First-principles data

Formula & Space group & System & Functional & E$_{vac}$ − E$_{F}$ [eV] \\
\hline
MoSi2-type Ti2Zn & I4/mmm & (001) surface, ending in Ti over Ti & DFT-r2SCAN & 3.63 \\
hexagonal MgCo$_{6}$P$_{4}$(20-21) surface & P-6m2 & top layer P, then 2 P & DFT-r2SCAN & 4.62 \\